Calculated properties

1. YSc2MgPd4 (space group R-3m, No. 166): r2SCAN C_abs/V of a small sphere in water (400–700 nm) 32 μm²/μm³, C_abs/V of a small sphere in water (700–1350 nm) 5.3 μm²/μm³
2. ZrSiAs2 (space group Pm): r2SCAN C_abs/V of a small sphere in water (400–700 nm) 7.4 μm²/μm³, C_abs/V of a small sphere in water (700–1350 nm) 2.3 μm²/μm³
3. LiY4Ru3 (space group P4/mmm, No. 123): r2SCAN C_abs/V of a small sphere in water (400–700 nm) 19 μm²/μm³, C_abs/V of a small sphere in water (700–1350 nm) 6.5 μm²/μm³
4. Zr2Zn3In (space group Fmmm, No. 69): r2SCAN C_abs/V of a small sphere in water (400–700 nm) 15 μm²/μm³, C_abs/V of a small sphere in water (700–1350 nm) 5.3 μm²/μm³
5. Ba2MgAl2 (space group C2/m): r2SCAN C_abs/V of a small sphere in water (400–700 nm) 20 μm²/μm³, C_abs/V of a small sphere in water (700–1350 nm) 7.1 μm²/μm³
6. MgPd6Au2 (space group P42/mnm, No. 136): r2SCAN C_abs/V of a small sphere in water (400–700 nm) 20 μm²/μm³, C_abs/V of a small sphere in water (700–1350 nm) 4.3 μm²/μm³
7. ScPtCu (space group Cmcm, No. 63): r2SCAN C_abs/V of a small sphere in water (400–700 nm) 19 μm²/μm³, C_abs/V of a small sphere in water (700–1350 nm) 4.6 μm²/μm³
8. Y2MgIn (space group Fm-3m): r2SCAN C_abs/V of a small sphere in water (400–700 nm) 15 μm²/μm³, C_abs/V of a small sphere in water (700–1350 nm) 4.2 μm²/μm³
9. WMo (space group C2/m): r2SCAN C_abs/V of a small sphere in water (400–700 nm) 9.4 μm²/μm³, C_abs/V of a small sphere in water (700–1350 nm) 5.1 μm²/μm³
10. YRh3Sn2 (space group P6mm, No. 183): r2SCAN C_abs/V of a small sphere in water (400–700 nm) 18 μm²/μm³, C_abs/V of a small sphere in water (700–1350 nm) 4.0 μm²/μm³
11. BaMg2Ge2 (space group I4/mmm, No. 139): r2SCAN C_abs/V of a small sphere in water (400–700 nm) 12 μm²/μm³, C_abs/V of a small sphere in water (700–1350 nm) 2.9 μm²/μm³
12. La2PtAl (space group Amm2, No. 38): r2SCAN C_abs/V of a small sphere in water (400–700 nm) 23 μm²/μm³, C_abs/V of a small sphere in water (700–1350 nm) 5.5 μm²/μm³
13. NiAl6Si2 (space group P-62m, No. 189): r2SCAN C_abs/V of a small sphere in water (400–700 nm) 6.8 μm²/μm³, C_abs/V of a small sphere in water (700–1350 nm) 2.8 μm²/μm³
14. La2Ru2Zn (space group C2/c, No. 15): r2SCAN C_abs/V of a small sphere in water (400–700 nm) 12 μm²/μm³, C_abs/V of a small sphere in water (700–1350 nm) 4.1 μm²/μm³
15. Ba2LaPd4Sn3 (space group P-4m2): r2SCAN C_abs/V of a small sphere in water (400–700 nm) 23 μm²/μm³, C_abs/V of a small sphere in water (700–1350 nm) 8.0 μm²/μm³
16. LaZn2 (space group P6/mmm, No. 191): r2SCAN C_abs/V of a small sphere in water (400–700 nm) 27 μm²/μm³, C_abs/V of a small sphere in water (700–1350 nm) 4.9 μm²/μm³